First-principles data

According to TASK on r²SCAN geometries, 4H-SiC (P63mc) with V on 2.78% of the C sites (1.3×10²¹ cm⁻³) (periodic array of neutral dopants, site beside 4 Si (hexagonal), at the undoped r2SCAN lattice, site symmetry m, no spin-orbit coupling) (remark: not checked against measurements; another form is close in energy, and other methods may prefer it) has a calculated centroid of the lowest majority-spin in-gap impurity band above the VBM of 0.35 eV, a calculated bottom of the lowest majority-spin impurity band in the gap, above the valence band edge of 0.27 eV, a calculated majority-spin lowest impurity band in the gap, top above the valence band maximum of 0.44 eV, a degree of filling of the lowest majority-spin impurity band in the forbidden gap of 100 %, a fraction on V of the lowest majority-spin impurity band in the gap of 49 % and a projection onto V's neighbours of the lowest-lying spin-majority in-gap impurity band of 18 %.
According to r2SCAN, F diffusing interstitially in niobium diboride (NbB$_2$) (space group P6/mmm, #191) (highest TS for 2D diffusion in the (001) plane, F coordination: 2 B) (remark: the real crystal is probably full of vacancies, unlike this ideal one) has a shortest F-B interatomic distance of 1.50 angstrom, a shortest distance from F to any B site of the undistorted host lattice of 1.14 angstrom and a site-to-site distance d for the F jump of 0.97 angstrom.
At the harmonic transition-state theory on rev-vdW-DF2 level, H loss from adsorbed HCOOH to give COOH* and H* on Rh(211) after preadsorption of 1.7 C5H5 per nm² (supercell area of 1.78 nm²) (remark: this method missed its lab check on clean surfaces' barriers; the barrier may be too high, as the path starts above the reactants' lowest state; the layer rearranges into a higher form than its reference, and a lower one may exist; the search may have missed a lower arrangement of the layer; any barrier to entering the layer is left out; the saddle is mainly another motion than the bond's breaking) shows a log10 of the reactive sticking probability at 300 °C, assuming no blocking by the layer of -0.1.
At the r2SCAN level, an O atom (bonded to 3 Ga; 3.43 Å from the defect) at an O vacancy holding one H (charge -1; as H on metal; the missing O was bonded to 3 Ga; nearest metals Ga at 1.5 Å, Ga at 1.8 Å, Ga at 2.2 Å, Ga at 3.3 Å and Ga at 3.4 Å) in am-Ga$_2$O$_3$ (remark: not checked against measurements; a learned potential made the glass; metals trap two of the electrons; without the cell's charged background, about 0.2 eV higher per unit of positive charge; with the core hole its sign may differ) shows an O 1s binding energy shift in the initial-state approximation, relative to the O mean in the pristine film of 0.09 eV and a defect-induced initial-state shift in the O 1s binding energy of the same atom of -0.30 eV.
At the r²SCAN+rVV10 level, a gain peak (mostly the twist of CH2 bonded to two C; the higher in wavenumber of 2 such) in the infrared difference spectrum (after less before, reacting groups only, field normal to the surface, 20 cm-1 line width) of the step O-H* + Ir(EtCp)(cod) → O-Ir(cod)* + EtCpH (cod = 1,5-cyclooctadiene) on α-cristobalite SiO$_2$(101) surface with 4.9 single silanol groups per nm² (1.6 nm² surface cell) (remark: such values missed their lab check in r2SCAN+rVV10; the product may have lower forms) shows a harmonic wavenumber of 1258 cm-1.
According to PBEsol ΔSCF on r²SCAN+rVV10 geometries, a C atom (in CH3Si; bonded to 3 H and Si) of reacted SiMeCl3 (split into CH3Si (on Mo) and 3 × Cl (on Mo)) on bare (110)-oriented molybdenum surface (coverage 0.89 × 10¹⁴ cm⁻²) (remark: its lab check passed, but had no case like this; other products may be lower) has a C 1s core-level binding energy (CLBE, Fermi-level reference, aligned to one measured peak) of 284.11 eV.
According to ωB97M-V/SMD//B3LYP-D4, aqueous silicon–silicon bond oxidation in the Si(OH)$_3$–Si(SiH$_3$)$_3$ cluster model of Si with peracetic acid as the oxidizer (3 more waters included explicitly, 1 mol dm⁻³ etchant, oxidation proceeds stepwise) (remark: this method missed its lab check) has a Gibbs free energy of the reactant complex relative to the separated reactants at 25 °C of 14.8 kJ/mol, a G$_{rel}$ of the Si–O bond-forming, H-transfer transition state TS1 (25 °C, zero at separated reactants) of 68.5 kJ/mol, a relative free energy ΔG of the adduct IM1 at 25 °C (separated reactants taken as zero) of 62.6 kJ/mol, a G$_{rel}$ of intermediate 2 (adduct, 25 °C, reference: reactants at infinite separation) of 44.6 kJ/mol, a free energy of transition state 3 relative to the isolated reactants, Si-O bond forming while the Si-Si and O-O bonds break with H transfer, 25 °C of 66.5 kJ/mol and a ΔG(separated reactants → product complex) at 25 °C of -504.1 kJ/mol.
According to TASK on r²SCAN geometries, Tl-doped Si$_3$Ge (P-4m2, 6.25% of Ge sites substituted, 7.5×10²⁰ cm⁻³) (ordered alloy, periodically repeated neutral dopants, lattice constants fixed at the undoped r2SCAN values, no SOC) (remark: the same calculation in HSE06 missed its lab check) has a calculated hole-induced band gap change in the pristine host (jellium model, equal carrier density) of 0.017 eV, an optical effective mass of the undoped host with the same number of holes in a jellium background of 0.316 m0 and an unscreened plasma energy of the pristine host with as many holes and a uniform compensating background charge of 1.81 eV.
According to PBEsol on r²SCAN+rVV10 geometries, a shorted metal-ferroelectric-metal structure of Pca2_1 Hf$_{0.5}$Zr$_{0.5}$O$_2$(001) with O-terminated RuO$_2$(100) as top and bottom electrodes (8 cation planes thick, ordered alloy, rutile RuO2 strained to fit the film, abrupt single-domain model, polarization counted from cubic fluorite, with 1/2 H added for each outermost cation at its top interface, at the bottom electrode) (remark: the same calculation in r2SCAN+rVV10 missed its lab check; an electrode reconstructed; sensitive to spin; includes any change in the interface's bonding) has a change in electron barrier height on polarisation reversal (pointing away from the electrode minus towards it) of 1.46 eV.
According to PBEsol on HSE06 geometries, a Si dangling bond (backed by three O) with Sb in place of the Si (charge 0; 3.0 Å into the amorphous SiO2 from the interface; nearest its centre are Sb at 0.0 Å, O at 1.9 Å and O at 1.9 Å) in a stack of SiO$_2$/Si(001) stack (remark: atoms' shifts narrowly missed their lab check; one small model of the interface) has a defect-induced O 1s BE shift without final-state effects (one atom 1.9 Å from the defect center, lower signed value of the 2 site types there) of -0.30 eV, a defect-induced initial-state O 1s binding-energy shift for one atom 1.9 Å from the defect center (higher-valued of 2 site types at that distance) of -0.22 eV, a defect-induced initial-state ΔE$_B$(O 1s) for one atom at a distance of 2.0 Å from the defect center of -0.25 eV, a defect-induced initial-state ΔE$_B$(Si 2p) for one atom at a distance of 3.3 Å from the defect center of -0.23 eV, a defect-induced initial-state ΔE$_B$(Si 2p) for one atom at a distance of 3.4 Å from the defect center of -0.20 eV and a defect-induced initial-state ΔE$_B$(O 1s) for one atom at a distance of 3.5 Å from the defect center of 0.13 eV.
According to r2SCAN, an H atom (neighbours Zn at 1.59 Å (which has 4 O), Ga at 1.74 Å (4 O); nearest O at 2.36 and 2.46 Å) at interstitial H (charge -1; as H on metal; nearest metals Zn at 1.6 Å, Ga at 1.7 Å, Zn at 3.0 Å, Ga at 3.2 Å and In at 3.3 Å) in a-InGaZnO$_4$ (cooling rate 3 K/ps) (remark: such values missed their lab check, which had only other elements; a learned potential made the glass; usually not the lowest form at this charge) has a ²H quadrupole coupling constant C_Q of 0.089 MHz and an electric field gradient asymmetry parameter of 0.16.
At the r²SCAN + T-matrix and Boltzmann transport level, Fe$_{\mathrm{C}}$ in β-silicon carbide (defect charge +3, 2S = 3, off-center Fe (vacancy-interstitial-like geometry), n$_{def}$ = 1×10²⁰ cm⁻³, phonon-carrier scattering not included) (remark: this method missed its lab check on dopants that give free carriers; the defect's scattering is probably a little low; leaves out scattering by the defect's spin or reorientation; may not be converged in the phonon mesh) shows a lattice thermal conductivity κ$_L$ at 300 K for a boundary mean free path of 20 nm of 25.2 W m⁻¹ K⁻¹, a lattice thermal conductivity κ$_L$ at 300 K for a boundary mean free path of 100 nm of 46.6 W m⁻¹ K⁻¹ and a lattice thermal conductivity κ$_L$ at 300 K for a boundary mean free path of 1000 nm of 71.8 W m⁻¹ K⁻¹.
According to RPBE//r²SCAN+rVV10, the reaction O(surface) + 1/2 S2(g) → S(surface) + 1/2 O2(g) on initially bare α-Al2O3(1-102), after replacing 12.3 O per nm² by S (1.22 nm² cell) (remark: not checked against measurements; a rebuilt layer, which a real surface needn't reach) has an average reaction energy from zero to this coverage of 2.17 eV.
At the ωB97M-V//ωB97X-D3(BJ) level, gaseous CoCp(CO)(NMe3) (name: carbonyl(cyclopentadienyl)(trimethylamine)cobalt) (remark: not checked against measurements; a ground state's spin is unsure) shows a VIE of 6.13 eV and a first adiabatic ionization energy of 5.66 eV.
At the r²SCAN+rVV10 on rescaled rev-vdW-DF2 geometries level, Zr in place of one Co atom 4.3 Å below the Co/Si-terminated CoSi(100) surface (remark: the same calculation in rev-vdW-DF2 missed its lab check on pure metals; the slab may have a lower magnetic state; the clean slab may be magnetic) shows a substitution energy of Zr for Co relative to solid Zr and ferromagnetic bulk Co of 3.25 eV.
At the HSE06 level, the Ta$_{\mathrm{Hf}}$–Al$_{\mathrm{Hf}}$ pair in ordered Hf$_{0.5}$Zr$_{0.5}$O$_2$ (space group Pc, #7) (polar orthorhombic phase, Hf and Zr in alternate (001) planes, charge -1, spin 1/2, about C1 symmetry, nucleus: O with 1 Ta at 2.11 Å, 2 Zr at 2.13 to 2.27 Å and 1 Hf at 2.27 Å, 2.11 Å from the atom with the most spin) shows an isotropic ¹⁷O HFCC of 1.48 MHz, a ¹⁷O anisotropic HFCC A$_{aniso}$ (A∥ = A$_{iso}$ + 2A_aniso) of -3.48 MHz, a C$_Q$(¹⁷O) of 0.90 MHz, an asymmetry parameter η of 0.85, a Voronoi spin population of the atom of 0.041 electrons and an atomic p spin population ρ$_p$ (PAW sphere) of 0.005 electrons.